compound & symmetry & system & theory & remark & result \\
\hline
baddeleyite-type hafnium oxide & - & Al-on-Hf substitution paired with the H interstitial, net spin 1 μB at charge -1 and 0 μB at charge -2, in a metastable form at charge -1 & DD-r2SCAN + one-dimensional multiphonon theory with HSE06 coupling & one charge is never the lowest (negative U); it has rearranged away from the named sites; one vibration describes it poorly; depends on where the coupling is taken; such values missed their lab check badly, and real capture can be far faster & direct multiphonon electron capture cross-section at room temperature, charge state -1 1.8e-22 cm² \\
4H-silicon carbide & P6_3mc & Fe interstitial, net spin 0 μB at charge +2 and 1 μB at charge +1, in a metastable form at charge +1 & DD-r2SCAN + one-dimensional multiphonon theory with HSE06 coupling & a lower electronic state was found; such values missed their lab check badly, and real capture can be far faster & σp (direct multiphonon, 300 K, q = +1) 1.9e-21 cm² \\